| Compound | Space group | Case | Method | Remark | Result |
|---|---|---|---|---|---|
| A15 PdTi$_3$ | - | - | WC | - | computed E$_g$ 0.00 eV |
| tetragonal TaSbRh$_6$ | P4/mmm | 1/1 SL | OFR2 | doubtful: it includes the strain energy of another functional's geometry | enthalpy of formation -0.44 eV atom⁻¹ |
| rhombohedral Sc$_4$CdMgO$_2$ | R$\bar{3}$m | 1/1 SL | MS-PBEl | doubtful: it includes the strain energy of another functional's geometry | enthalpy of formation -1.49 eV atom⁻¹ |
| orthorhombic PtIrCaSiGe | Pmm2 | 1/1 SL | HSE12s | - | density of states within about 0.4 eV of the Fermi energy 0.287 states/eV per atom |
| trigonal BiZn$_2$CdSb | P3m1 | 1/1 SL | DFT (r2SCAN) | - | density of states within about 0.4 eV of the Fermi energy 0.277 states/eV per atom |
| Au2In2Sn | P3m1 | - | TM | doubtful: it includes the strain energy of another functional's geometry | enthalpy of formation 0.00 eV atom⁻¹ |
| CoSi | Pmmn | - | hybrid DFT (HSE06) | - | density of states within about 0.4 eV of the Fermi energy 0.190 states/eV per atom; spin polarization near E$_F$ -22.65 %; max. atomic spin moment m$_s$ 0.904 Bohr magnetons |
| cubic CoTa | Pm$\bar{3}$m | - | RPA@PBEsol | not the ground state; doubtful: it includes the strain energy of another functional's geometry | enthalpy of formation -0.10 eV atom⁻¹ |
| MnFePt2Ni4 | P-4m2 | 1 + 1 superlattice | SevenNet-0 (machine-learned potential) | - | average volume per atom 12.5 Å3/atom |
| orthorhombic SnCoCuAu | Pmmm | - | HISS | - | computed E$_g$ 0.00 eV |
| cubic AlZr$_3$B | Pm$\bar{3}$m | - | OFR2 | - | average volume per atom 19.3 Å3/atom |
| TiSnS4 | I-4 | 1 + 1 superlattice | DFT (r2SCAN) | - | average volume per atom 26.9 Å3/atom |